## amorphous InGaZnO4 of low density (4.75 g/cm³), O atom (bonded to 1 In and 2 Zn at 1.92 to 2.04 Å), defect-free, quenched sample 1
LAK on r2SCAN geometries results
remark: such values missed their lab check; a learned potential made the glass
C_Q(¹⁷O): -3.44 MHz